Calculated properties

- hexagonal Ni5Sc(10-10) in P6/mmm, #191: r²SCAN surface energy 2.16 J/m2
- A15 IrNb3(100): r2SCAN+rVV10 surface energy 3.08 J/m2
- orthorhombic Mn3Mo3B8(111) in Pmm2, #25: r²SCAN surface energy 2.15 J/m2
- Y6As5Te in C2/m, (10-1) surface: r2SCAN+rVV10 surface energy 0.84 J/m2
- β′-MoO3 in P21/c, (10-1) surface: r²SCAN (remark: perhaps lowered by a distortion) surface energy 0.50 J/m2
- hexagonal Cu2Pd3Sr(21-31) in P6/mmm, #191: r2SCAN+rVV10 surface energy 1.63 J/m2
- orthorhombic RhYO3(301) in Pnma, #62: r2SCAN+rVV10 (remark: may be polar) surface energy 2.21 J/m2
- monoclinic V2CaO6(100) in C2/m, #12: r²SCAN surface energy 0.64 J/m2
- orthorhombic ZnPd2Zr(021) in Pmmn, #59: r²SCAN surface energy 1.70 J/m2
- rhombohedral MgPbF6(01-15) in R-3, #148: r²SCAN (remark: may be polar) surface energy 1.26 J/m2
- trigonal Ti6O(0001) in P-31m, #162: r²SCAN surface energy 2.08 J/m2
- orthorhombic InCa2(210) in Pnma, #62: GGA-PBEsol surface energy 0.67 J/m2
- CdI2-type HfSe2(0001): r2SCAN+D4 surface energy 0.11 J/m2
- tetragonal YCsSe4(110) in P4/nbm, #125: r²SCAN surface energy 0.39 J/m2
- cubic Ni3Zr3C(110) in Fd-3m, #227, no spin: r²SCAN surface energy 2.16 J/m2
- tetragonal W4Ta3(107) in I4/mmm, #139: r²SCAN surface energy 3.15 J/m2
- LiGe3SbTe5 in R3m, (11-20) surface: r²SCAN surface energy 0.33 J/m2
- Fe3Co4Si in I4/mmm, (116) surface: r²SCAN surface energy 2.68 J/m2
- cubic Ni21Ti2B6(111) in Fm-3m, #225, another cut: r²SCAN surface energy 2.48 J/m2
- C6O10N10F2 in P21/c, (10-3) surface: r2SCAN+rVV10 surface energy 0.13 J/m2
- trigonal Co3Si2(10-12) in P-3m1, #164, no spin: r²SCAN surface energy 2.35 J/m2
- orthorhombic TiTl2O3(001) in Pnma, #62: r²SCAN (remark: perhaps lowered by a distortion) surface energy 0.26 J/m2
- monoclinic Ti7GeO16(100) in Pc, #7: r²SCAN surface energy 1.16 J/m2
- rhombohedral Ti8Sb(01-12) in R-3, #148: r²SCAN surface energy 1.74 J/m2